Compound	System	Method	Remark	¹⁴N quadrupole coupling constant e²qQ/h [MHz]
w-AlN	Li-on-Al substitution paired with a Sc-on-Al substitution, charge -1, spin 1/2, about Cs symmetry, nucleus: N with 3 Al at 1.82 to 1.85 Å and 1 Li at 1.95 Å, 3.21 Å from the atom with the most spin, mean of 2 alike	r2SCAN on HSE06 geometries	the sign means little, as η is near 1	0.56